Calculated properties

trigonal Y$_6$PtCu$_{23}$Zn$_6$ (#156) / DFT-PBEsol / incompressibility 124 GPa